| Formula | Case | Method | Remark | Result |
|---|---|---|---|---|
| silanol-terminated SiO2(101) in the α-cristobalite structure, αOH = 4.9 OH/nm² (single silanols only) | reaction Hf-O-H* + AlMe3 → Hf-O-AlMe2* + CH4 (next cycle's ligand exchange; following O-H* + HfCl4 → O-HfCl3* + HCl and then O-HfCl3* + H2O → O-HfCl2(OH)* + HCl and then O-HfCl2(OH)* + H2O → O-HfCl(OH)2* + HCl and then O-HfCl(OH)2* + H2O → O-Hf(OH)3* + HCl; the grafted Hf is bonded to one O and one OH of the surface), 1.63 nm² cell | rev-vdW-DF2//r2SCAN+rVV10 | r2SCAN+rVV10 missed its lab check on barriers | activation barrier relative to the adsorbed state 0.62 eV; ETS relative to separated reactants -0.72 eV; energy barrier of the reverse surface reaction, from adsorbed products 1.44 eV; max(Ej − Ei) over all states i and later states j of the reaction path, including the desorbed state 0.62 eV |
| amorphous Al2O3 surface bearing 7.2 OH groups per nm² | reaction O-H* + HfI4 → O-HfI3* + HI, 1.11 nm² cell | HSE06-D3(BJ)//r2SCAN+rVV10 | r2SCAN+rVV10 missed its lab check on barriers; a higher saddle may lie on the way; a lower path may exist; includes a surface proton's move; one patch of a glass that a learned potential made; other bonds change too; the slab has a lower form | activation energy from the adsorbed state 1.12 eV |
| 4H-SiC(0001), with one H on each top Si atom | reaction Si-H* + RuO4 → Si-(RuO4·H)*, 0.98 nm² cell | HSE06-D3(BJ)//r2SCAN+rVV10 | r2SCAN+rVV10 missed its lab check on barriers; on the hexagonally stacked one of this polytype's two terraces | activation energy from the adsorbed state 0.46 eV; ETS relative to the separated reactants 0.06 eV |
| Ge(110) surface with all other surface sites capped by H | reaction Si3H8(g) → Si2H5* + SiH3* (dissociative adsorption) at two bonded surface atoms (bare Ge and bare Ge), 1.36 nm² cell | HSE06-D3(BJ)//r2SCAN+rVV10 | r2SCAN+rVV10 missed its lab check on barriers | activation barrier relative to the adsorbed state 0.81 eV; ETS relative to separated reactants 0.04 eV; reverse reaction barrier 2.32 eV; overall activation energy, largest rise from any state to a later one 0.81 eV |